DFT results

## rhombohedral Cu4BiP10 (R3m)
DFT-r2SCAN results
density: 4.66 g/cm³
energy above competing phases: 23 meV/atom
cohesive energy: 3.58 eV/atom
states at Fermi level: 0.20 per eV per atom

## Zr2ON2 (C2/m)
DFT-r2SCAN results
density: 6.18 g/cm³
energy above competing phases: 58 meV/atom
cohesive energy: 7.11 eV/atom

## trigonal CdAl2Sb2Te (P3m1)
r2SCAN+rVV10 results
density: 4.84 g/cm³
energy above competing phases: 14 meV/atom
cohesive energy: 3.12 eV/atom

## orthorhombic ZnAlAsSe (Pmm2)
DFT-r2SCAN results
density: 4.48 g/cm³
energy above competing phases: 40 meV/atom
cohesive energy: 3.31 eV/atom

## B3 AlAs
r2SCAN+rVV10 results
density: 3.72 g/cm³
energy above competing phases: -608 meV/atom
cohesive energy: 4.01 eV/atom
observed: density = 3.76 g/cm³ (zincblende, calculated from lattice parameter), cohesive energy = 3.78 eV per atom

## trigonal ordered CuTe0.25S0.75 (P3m1)
DFT-r2SCAN results
density: 5.35 g/cm³
energy above competing phases: 34 meV/atom
cohesive energy: 3.55 eV/atom
states at Fermi level: 0.30 per eV per atom

## rhombohedral InGeTe (R-3m)
r2SCAN+rVV10 results
density: 5.61 g/cm³
energy above competing phases: 38 meV/atom
cohesive energy: 3.32 eV/atom
states at Fermi level: 0.01 per eV per atom

## rhombohedral YGaO3 (R-3)
DFT-r2SCAN results
density: 5.76 g/cm³
energy above competing phases: 162 meV/atom
cohesive energy: 5.97 eV/atom